Task: estimate the GGA-PBEsol result for orthorhombic intermetallic CoPtNi$_{2}$ [Pmmm].
Answer: cell volume per atom 11.7 Å³/atom

Q: What does HSE06@PBE give for AlGaAs2 [P3m1]?
A: The computed band gap is 1.46 eV.